{"formula": "CaCu2Sn2(40-1) surface", "sg": "#12", "xc": "RPBE", "ΔE_H (RPBE) [eV]": 0.386, "CO adsorption energy (RPBE) [eV]": -0.53, "energy of adsorption of H minus that of CO using the Hammer–Hansen–Nørskov revised PBE (RPBE) functional [eV]": 0.92}
{"formula": "Sc5Bi4Te", "sg": "#87", "xc": "RPBE", "ΔE_H (RPBE) [eV]": 0.48}
{"formula": "inverse Heusler Fe2CoSi", "sg": "F-43m", "case": "(110) surface", "xc": "RPBE", "ΔE_H (RPBE) [eV]": -0.67, "ΔE_N (RPBE) [eV]": -0.54, "RPBE adsorption energy of H relative to that of N [eV]": -0.13}
{"formula": "YP5(10-1) surface", "sg": "#11", "xc": "RPBE", "ΔE_H (RPBE) [eV]": 0.22}
{"formula": "Ba3Ti3O8", "sg": "C2/m", "case": "(001) surface", "xc": "RPBE", "ΔE_H (RPBE) [eV]": -0.35, "ΔE_N (RPBE) [eV]": -0.61, "RPBE adsorption energy of H relative to that of N [eV]": 0.26}
{"formula": "Cu3Au-type MnNi3(111) surface", "case": "slab: large", "xc": "RPBE", "ΔE_H (RPBE) [eV]": -0.51, "ΔE_Cl (RPBE) [eV]": -1.16, "RPBE adsorption energy of H relative to that of Cl [eV]": 0.65}
{"formula": "Heusler Co2MnGa", "sg": "Fm-3m", "case": "(110) surface, slab: large", "xc": "RPBE", "ΔE_H (RPBE) [eV]": -0.78, "ΔE_S (RPBE) [eV]": -2.371, "RPBE adsorption energy of H relative to that of S [eV]": 1.59}
{"formula": "LaPd2Ge(201) surface", "sg": "#62", "xc": "RPBE", "ΔE_H (RPBE) [eV]": -0.38}
{"formula": "Zr6ON5", "sg": "#12", "xc": "RPBE", "ΔE_H (RPBE) [eV]": -0.39}
{"formula": "Rh3Se8(10-11) surface", "sg": "#148", "xc": "RPBE", "ΔE_H (RPBE) [eV]": -0.25, "ΔE_O (RPBE) [eV]": 1.82, "RPBE adsorption energy of H relative to that of O [eV]": -2.07}
{"formula": "In3BiSe(001) surface", "sg": "#11", "xc": "RPBE", "remark": "relaxed again to a volume 15% larger than its try's", "ΔE_H (RPBE) [eV]": 0.69}
{"formula": "CaV3O6(110) surface", "sg": "#71", "xc": "RPBE", "ΔE_H (RPBE) [eV]": -0.54}
{"formula": "Ta2S3(10-1) surface", "sg": "#11", "xc": "RPBE", "ΔE_H (RPBE) [eV]": 0.28, "ΔE_S (RPBE) [eV]": -0.01, "RPBE adsorption energy of H relative to that of S [eV]": 0.29}
{"formula": "delta-AuSn(10-10) surface", "xc": "RPBE", "ΔE_H (RPBE) [eV]": 0.30, "OH adsorption energy (RPBE) [eV]": 0.06, "energy of adsorption of H minus that of OH using the Hammer–Hansen–Nørskov revised PBE (RPBE) functional [eV]": 0.24}
{"formula": "Cu2HgSiTe2S2(100) surface", "sg": "#5", "xc": "RPBE", "ΔE_H (RPBE) [eV]": 1.10}
{"formula": "Dy2PdGe(100) surface", "sg": "#11", "xc": "RPBE", "ΔE_H (RPBE) [eV]": -0.52}
{"formula": "InGa2As3(010) surface", "sg": "#9", "xc": "RPBE", "ΔE_H (RPBE) [eV]": 0.58}
{"formula": "Ti3NbN4", "sg": "Pm-3m", "case": "(100) surface", "xc": "RPBE", "ΔE_H (RPBE) [eV]": 0.02}
{"formula": "ordered Hf0.5Zr0.5N(001) surface", "sg": "#123", "case": "slab: large", "xc": "RPBE", "ΔE_H (RPBE) [eV]": -0.26}
{"formula": "Zr5Se4", "sg": "I4/m", "case": "(110) surface", "xc": "RPBE", "ΔE_H (RPBE) [eV]": -0.35, "ΔE_S (RPBE) [eV]": -1.84, "RPBE adsorption energy of H relative to that of S [eV]": 1.49}
{"formula": "pyrite-type RuO2(111) surface", "xc": "RPBE", "ΔE_H (RPBE) [eV]": -0.802}
{"formula": "La5Sn2Te2(100) surface", "sg": "#64", "xc": "RPBE", "ΔE_H (RPBE) [eV]": -0.75, "OH adsorption energy (RPBE) [eV]": -2.12, "energy of adsorption of H minus that of OH using the Hammer–Hansen–Nørskov revised PBE (RPBE) functional [eV]": 1.37}
{"formula": "GdPd3(111) surface", "sg": "#221", "xc": "RPBE", "ΔE_H (RPBE) [eV]": -0.60}
{"formula": "MnCo5Ga4(110) surface", "sg": "#123", "xc": "RPBE", "ΔE_H (RPBE) [eV]": -0.62, "ΔE_N (RPBE) [eV]": -1.19, "RPBE adsorption energy of H relative to that of N [eV]": 0.57}
{"formula": "Hf4Re3Al(001) surface", "sg": "#47", "xc": "RPBE", "ΔE_H (RPBE) [eV]": -0.951}
{"formula": "Ce2Co15Ga2(0001) surface", "sg": "#166", "case": "slab: large", "xc": "RPBE", "ΔE_H (RPBE) [eV]": -0.39, "ΔE_N (RPBE) [eV]": -1.43, "RPBE adsorption energy of H relative to that of N [eV]": 1.05}
{"formula": "Th5Ru19P12", "sg": "P-62m", "case": "(10-10) surface", "xc": "RPBE", "ΔE_H (RPBE) [eV]": -0.913}
{"formula": "La3IrPt(001) surface", "sg": "#12", "xc": "RPBE", "ΔE_H (RPBE) [eV]": -0.52, "CH3 adsorption energy (RPBE) [eV]": 0.42, "energy of adsorption of H minus that of CH3 using the Hammer–Hansen–Nørskov revised PBE (RPBE) functional [eV]": -0.94}
{"formula": "La2Pt3GaSi4", "sg": "#115", "xc": "RPBE", "ΔE_H (RPBE) [eV]": -0.29}
{"formula": "FePt8(301) surface", "sg": "#139", "xc": "RPBE", "ΔE_H (RPBE) [eV]": -0.35}
{"formula": "ScZr2N3", "sg": "Immm", "xc": "RPBE", "ΔE_H (RPBE) [eV]": 0.002}
{"formula": "Hf4BN2(130) surface", "sg": "#63", "xc": "RPBE", "ΔE_H (RPBE) [eV]": -1.25, "ΔE_Cl (RPBE) [eV]": -2.57, "RPBE adsorption energy of H relative to that of Cl [eV]": 1.32}